{"compound": "five-coordinate site of α-AlF3(01-12)", "system": "reaction AlBr* + F* + SiBr4(g) → AlBr2* + SiFBr3(g) at a top Al atom (originally bonded to 5 F), 1.92 nm² cell", "method": "RPBE//r2SCAN+rVV10", "remark": "not checked against measurements; a state may be metastable", "reaction energy for uptake of the ligand [eV]": 0.45}
{"compound": "amorphous HfO2 with 6.7 F/nm²", "system": "reaction HfI* + F* + SiI4(g) → HfI2* + SiFI3(g) at a top Hf atom (originally bonded to 5 F and 1 O), 1.19 nm² cell", "method": "RPBE//r2SCAN+rVV10", "remark": "not checked against measurements; a state may be metastable; one patch of a glass that a learned potential made; the surface is metastable, as it has a lower form", "reaction energy for uptake of the ligand [eV]": 0.03}
{"compound": "clean (101) surface of anatase TiO2", "system": "reaction Ti(OCH3)* + CH3OH(g) → Ti(OCH3)2* + H* (on O) at a top Ti atom (originally bonded to 5 O), 1.55 nm² cell", "method": "rev-vdW-DF2//r2SCAN+rVV10", "remark": "not checked against measurements", "reaction energy for uptake of the ligand [eV]": -1.17}
{"compound": "adsorbate-free In2O3(111) (bixbyite)", "system": "reaction In* + CH3SH(g) → In(SCH3)* + H* (on O) at a top In atom (originally bonded to 5 O), 1.78 nm² cell", "method": "HSE06-D3(BJ)//r2SCAN+rVV10", "remark": "not checked against measurements; a state may be metastable", "reaction energy for uptake of the ligand [eV]": -1.20}